Calculated properties

half-Heusler ScPtSb, at 300 K
functional: r2SCAN
wavenumber below which vibrational modes carry 50% of the heat current: 53 cm⁻¹
wavenumber below which vibrational modes carry 90% of the heat current: 101 cm⁻¹

HZO (HfZrO₄) in P1̄, at 300 K
functional: r2SCAN
wavenumber below which vibrational modes carry 50% of the heat current: 79 cm⁻¹
wavenumber below which vibrational modes carry 90% of the heat current: 274 cm⁻¹

Ag1 Cr1 Te2 in R3m, at 300 K
functional: r2SCAN+rVV10
wavenumber below which vibrational modes carry 50% of the heat current: 17 cm⁻¹
wavenumber below which vibrational modes carry 90% of the heat current: 109 cm⁻¹

Cs2 Pd3 Te4 in Fmmm, at 300 K
functional: r2SCAN+rVV10
wavenumber below which vibrational modes carry 50% of the heat current: 28 cm⁻¹
wavenumber below which vibrational modes carry 90% of the heat current: 63 cm⁻¹

Pr2O2Te in I4/mmm, at 600 K
functional: r2SCAN
wavenumber below which vibrational modes carry 50% of the heat current: 74 cm⁻¹
wavenumber below which vibrational modes carry 90% of the heat current: 388 cm⁻¹

Ba1 O6 Pd1 Pt1 in P312, at 300 K
functional: r2SCAN
wavenumber below which vibrational modes carry 50% of the heat current: 63 cm⁻¹
wavenumber below which vibrational modes carry 90% of the heat current: 218 cm⁻¹

Ge1 Ir1 Mn1 Ti1 in F4̄3m, at 300 K
functional: r2SCAN
wavenumber below which vibrational modes carry 50% of the heat current: 87 cm⁻¹
wavenumber below which vibrational modes carry 90% of the heat current: 201 cm⁻¹

Hf3 Lu4 O12 in P1̄, at 300 K
functional: r2SCAN
wavenumber below which vibrational modes carry 50% of the heat current: 51 cm⁻¹
wavenumber below which vibrational modes carry 90% of the heat current: 142 cm⁻¹

Co1 Ru7 in P6̄m2, at 600 K
functional: r2SCAN
wavenumber below which vibrational modes carry 50% of the heat current: 148 cm⁻¹
wavenumber below which vibrational modes carry 90% of the heat current: 207 cm⁻¹

HfZr2Ni4Bi2Sb2 in I-42m, at 300 K
functional: r2SCAN
wavenumber below which vibrational modes carry 50% of the heat current: 43 cm⁻¹
wavenumber below which vibrational modes carry 90% of the heat current: 115 cm⁻¹

Na2 O6 Sn1 Te1 in P2₁/c, at 600 K
functional: r2SCAN
wavenumber below which vibrational modes carry 50% of the heat current: 77 cm⁻¹
wavenumber below which vibrational modes carry 90% of the heat current: 287 cm⁻¹

Ca2Ge7O16 in P-4b2, at 600 K
functional: r2SCAN
wavenumber below which vibrational modes carry 50% of the heat current: 85 cm⁻¹
wavenumber below which vibrational modes carry 90% of the heat current: 319 cm⁻¹

Ni2GaSeS2 in P1, at 300 K
functional: r2SCAN
wavenumber below which vibrational modes carry 50% of the heat current: 44 cm⁻¹
wavenumber below which vibrational modes carry 90% of the heat current: 118 cm⁻¹

Se4 Sr1 Y2 in Cmcm, at 600 K
functional: r2SCAN+rVV10
wavenumber below which vibrational modes carry 50% of the heat current: 54 cm⁻¹
wavenumber below which vibrational modes carry 90% of the heat current: 165 cm⁻¹

Cu1 F6 Pt1 in P1̄, at 300 K
functional: r2SCAN
wavenumber below which vibrational modes carry 50% of the heat current: 51 cm⁻¹
wavenumber below which vibrational modes carry 90% of the heat current: 149 cm⁻¹

CaMoSbO6 in C2/c, at 600 K
functional: r2SCAN+U
wavenumber below which vibrational modes carry 50% of the heat current: 65 cm⁻¹
wavenumber below which vibrational modes carry 90% of the heat current: 264 cm⁻¹

Gd3ScO6 in Cmc21, at 600 K
functional: r2SCAN
wavenumber below which vibrational modes carry 50% of the heat current: 49 cm⁻¹
wavenumber below which vibrational modes carry 90% of the heat current: 186 cm⁻¹

sodium manganese silicate (Na₂MnSiO₄) in Pc, at 600 K
functional: r2SCAN+U
wavenumber below which vibrational modes carry 50% of the heat current: 54 cm⁻¹
wavenumber below which vibrational modes carry 90% of the heat current: 139 cm⁻¹

Al1 Cr4 Ni1 S8 in F4̄3m, at 300 K
functional: r2SCAN
wavenumber below which vibrational modes carry 50% of the heat current: 61 cm⁻¹
wavenumber below which vibrational modes carry 90% of the heat current: 142 cm⁻¹

double perovskite Sr₂CaIrO₆, at 600 K
functional: r2SCAN
wavenumber below which vibrational modes carry 50% of the heat current: 55 cm⁻¹
wavenumber below which vibrational modes carry 90% of the heat current: 136 cm⁻¹

Ag1 Sc1 Te2 in P4̄2₁m, at 300 K
functional: r2SCAN+rVV10
wavenumber below which vibrational modes carry 50% of the heat current: 27 cm⁻¹
wavenumber below which vibrational modes carry 90% of the heat current: 115 cm⁻¹

lithium zinc phosphide (LiZnP) in F4̄3m, at 300 K
functional: r2SCAN
wavenumber below which vibrational modes carry 50% of the heat current: 59 cm⁻¹
wavenumber below which vibrational modes carry 90% of the heat current: 100 cm⁻¹

Ca1 Ga2 N2 Sr1 in P4mm, at 600 K
functional: r2SCAN
wavenumber below which vibrational modes carry 50% of the heat current: 81 cm⁻¹
wavenumber below which vibrational modes carry 90% of the heat current: 345 cm⁻¹

MgMnInO4 in P4122, at 300 K
functional: r2SCAN+U
wavenumber below which vibrational modes carry 50% of the heat current: 55 cm⁻¹
wavenumber below which vibrational modes carry 90% of the heat current: 118 cm⁻¹

Mn1 Rh1 Se2 in Pmm2, at 300 K
functional: r2SCAN+rVV10
wavenumber below which vibrational modes carry 50% of the heat current: 34 cm⁻¹
wavenumber below which vibrational modes carry 90% of the heat current: 75 cm⁻¹

Zn2SiO4-V in Imma, at 600 K
functional: r2SCAN
wavenumber below which vibrational modes carry 50% of the heat current: 67 cm⁻¹
wavenumber below which vibrational modes carry 90% of the heat current: 318 cm⁻¹

CaLa2Se4 in P2/m, at 600 K
functional: r2SCAN+rVV10
wavenumber below which vibrational modes carry 50% of the heat current: 45 cm⁻¹
wavenumber below which vibrational modes carry 90% of the heat current: 105 cm⁻¹

As2 Cu1 La2 O2 Zn1 in P4̄m2, at 600 K
functional: r2SCAN
wavenumber below which vibrational modes carry 50% of the heat current: 62 cm⁻¹
wavenumber below which vibrational modes carry 90% of the heat current: 374 cm⁻¹

Mn2 Rh1 Se4 in Cm, at 300 K
functional: r2SCAN
wavenumber below which vibrational modes carry 50% of the heat current: 48 cm⁻¹
wavenumber below which vibrational modes carry 90% of the heat current: 103 cm⁻¹

Al4 As1 Sb3 in P4̄3m, at 300 K
functional: r2SCAN+rVV10
wavenumber below which vibrational modes carry 50% of the heat current: 52 cm⁻¹
wavenumber below which vibrational modes carry 90% of the heat current: 97 cm⁻¹

Al1 Cu2 Ga1 Te4 in I4̄2m, at 300 K
functional: r2SCAN+rVV10
wavenumber below which vibrational modes carry 50% of the heat current: 35 cm⁻¹
wavenumber below which vibrational modes carry 90% of the heat current: 77 cm⁻¹

O6 Sc2 Ti1 V1 in R3, at 300 K
functional: r2SCAN+U
wavenumber below which vibrational modes carry 50% of the heat current: 85 cm⁻¹
wavenumber below which vibrational modes carry 90% of the heat current: 206 cm⁻¹